DFT results

gaseous CrO2Et2, name: diethyldioxochromium; ωB97X-D3(BJ); net atomic charge of chromium in the Hirshfeld scheme 0.69 e; Hirshfeld charge on each O atom -0.33 e; stockholder (Hirshfeld) charge on each ethyl ligand -0.02 e
gaseous CrO2(NMe2)2⁺, doublet, cation of: bis(dimethylamido)dioxochromium; ωB97X-D3(BJ); net atomic charge of chromium in the Hirshfeld scheme 0.74 e; Hirshfeld charge on each O atom -0.28 e; charge per NMe2 ligand (Hirshfeld) 0.41 e; Hirshfeld spin population on the Cr atom -0.60; Hirshfeld spin population per O atom 0.04; Hirshfeld spin population of each N(CH₃)₂ group 0.76
gaseous CrO2(OH)(OiPr), name: hydroxo(isopropoxo)dioxochromium; ωB97X-D3(BJ); net atomic charge of chromium in the Hirshfeld scheme 0.80 e; q_Hirshfeld of each terminal O on the central Cr -0.30 e; total Hirshfeld charge on the hydroxido ligand -0.15 e; total Hirshfeld charge of the OCH(CH₃)₂ fragment -0.06 e
gaseous Cr(CO)5(PF3)⁻, doublet, anion of: pentacarbonyl(trifluorophosphine)chromium; ωB97X-D3(BJ); net atomic charge of chromium in the Hirshfeld scheme 0.13 e; lowest CO ligand charge (Hirshfeld) -0.19 e; highest net charge on an individual carbonyl ligand from Hirshfeld population analysis -0.12 e; net charge on the trifluorophosphine ligand from Hirshfeld population analysis -0.47 e; Hirshfeld spin population on the Cr atom 0.10; lowest integrated Hirshfeld spin density on a single carbonyl ligand 0.00